H-covered Si(001)-2×1, strained by +1.5% in its plane, reaction SiCl2(g) + H* → SiHCl2* (insertion in a surface bond) at a surface Si atom, 2.44 nm² cell by transition-state theory on rev-vdW-DF2//r2SCAN+rVV10 (remark: not checked against measurements) → log10 of the reaction rate per free site in s⁻¹ from the gas at 1 Torr and 400 °C 0.3, log10 of the reaction rate per free site in s⁻¹ from the gas at 1 Torr and 600 °C 0.7, log10 of the reaction rate per free site in s⁻¹ from the gas at 1 Torr and 800 °C 0.9, log10 of the reaction rate per free site in s⁻¹ from the gas at 1 Torr and 1000 °C 1.1, log10(k/s⁻¹) from the adsorbed state at 400 °C 7.4, log10(k/s⁻¹) from the adsorbed state at 600 °C 8.5
isolated slab with 6 metal-atom layers built from bulk P42/nmc Hf₀.₅Zr₀.₅O₂ in the (001) orientation, Miller indices referred to a 3.6 × 3.6 × 5.2 Å cell, alternating Hf and Zr planes, 3 H₂O adsorbed per 26 Å² cell on each surface by r2SCAN+rVV10 (remark: not checked against measurements; the film left that phase as it relaxed, and what it became depends on the search) → mean cation–anion bond length in cation layer 1 (numbered from the surface, average of the two faces) 2.139 angstrom, mean cation–anion bond length in cation layer 2 (numbered from the surface, average of the two faces) 2.140 angstrom, mean cation–anion bond length in cation layer 3 (numbered from the surface, average of the two faces) 2.133 angstrom
Ni at the Σ5 (310)[001] symmetric tilt grain boundary in bcc Mo, one solute atom per 0.78 nm² by r²SCAN (remark: not checked against measurements) → segregation energy to the free surface, referenced to a substitutional solute in bulk Mo, most favourable site on either fracture surface (negative favours segregation) -1.52 eV
C on O's site in free-standing monolayer BiOCl by r2SCAN+rVV10+SOC (remark: one charge is never the lowest in HSE06 (negative U); such values missed their lab check) → (0/-) level relative to the valence band maximum 1.58 eV, (0/-) level's depth below the conduction band minimum 1.27 eV, ε(0/-1) vs. vacuum -6.16 eV, (-/2-) level relative to the valence band maximum 1.28 eV, (-/2-) level's depth below the conduction band minimum 1.57 eV, ε(-1/-2) vs. vacuum -6.46 eV
Fd-3m Ge_(1−x)Sb_x with x = 0.463% (2.0×10²⁰ substitutional Sb atoms per cm³), periodic dopants in charge state q = 0, undoped lattice parameters from r2SCAN, w/o SOC, CB edge taken as Ec(L) by LAK on r2SCAN geometries (remark: not checked against measurements) → electron–dopant scattering potential (rms matrix element × cell volume) for states 1.11 Å⁻¹ apart and 0.03 eV from the band edge 21 eV Å³
gas-phase dissociative electron attachment e⁻ + i-Si4H10 → Si(SiH3)3 + H⁻ by r2SCAN-D4//ωB97X-D3(BJ) (remark: not checked against measurements) → thermodynamic threshold (T = 0 K) 2.71 eV
OH-terminated amorphous HfO₂ (6.7 OH nm⁻²), reaction OH* + Hacac → acac* + H2O (Hacac = acetylacetone (enol)), 1.19 nm² periodic slab, gas held at 10 Pa by transition-state theory on r2SCAN+rVV10 (remark: this method missed its lab check on sticking probabilities; one patch of a glass that a learned potential made) → log10 of the net rate per site in s⁻¹ at 150 °C, ignoring competing reactions 4.4, log10 of the net rate per site in s⁻¹ at 250 °C, ignoring competing reactions 4.4, log10 of the net rate per site in s⁻¹ at 350 °C, ignoring competing reactions 4.3, log10 of the net rate per site in s⁻¹ at 450 °C, ignoring competing reactions 4.3
HI* → H* + I* on Ni/Si-terminated NiSi(111) by rev-vdW-DF2 (remark: the saddle is mainly another motion than the bond's breaking) → TS I···H distance (bond cleavage) 1.64 angstrom, magnitude of the TS imaginary frequency with the slab atoms held fixed 121 1/cm, net atomic Bader charges summed over the adsorbate in the transition state 0.07 e, change in forward activation energy on including zero-point energy -0.01 eV